Formula & System & Functional & Remark & Energy of the transition state relative to the neutral dangling bond alone, H2 in the gas and a hole at the valence edge of Si [eV] & Energy of the final state relative to the neutral dangling bond alone, H2 in the gas and a hole at the valence edge of Si [eV] \\
\hline
a Si dangling bond (backed by two Si and one O) near the interface of SiO2 on Si(001) & 1.2 Å into the Si from interface 1, total charge +1, reaction: Si-H + H in a bond of the channel → bare Si + H2 & DFT (r2SCAN) & one path at one site in one model; the same calculation in HSE06 missed its lab check & 0.66 & -0.05 \\